In2SbP [P-4m2] by PBE+D3 → enthalpy of mixing ΔH_mix from the F-43m end members InP and InSb 50.87 meV atom⁻¹